## Hf$_5$Si$_3$ in P6$_3$/mcm, (10$\bar{1}$2) slab
r2SCAN results
E$_{vac}$ − E$_F$: 4.0 eV

## MoSn15Ge31Si16N in P1
HSE06 results
calculated bandgap: 0.0 eV

## Sc16Ni15 in Pm, no spin
r2SCAN results
ΔE$_f$: -0.4 eV per atom

## GaCsH$_3$ in P$\bar{3}$m1
r2SCAN results
ΔE$_f$: -0.3 eV per atom

## Zr3Si2As4 in Pmm2
r2SCAN results
magnetic moment: 0.0 Bohr magnetons per atom

## Y7Ga16Bi in P6/mmm, (10-11) surface
r2SCAN results
specific surface energy: 1.0 J m-2

## ReTa$_5$Si$_2$ in P$\bar{4}$m2
r2SCAN results
ρ: 14.90 g/cm^3
energy relative to the most stable decomposition products: 209 meV atom⁻¹
cohesive energy: 7.47 eV per atom
electronic density of states at the Fermi level N(E$_F$): 0.26 per eV per atom

## CsCuThTe3 in Cmcm
HSE06 results
magnetic moment: 0.0 Bohr magnetons per atom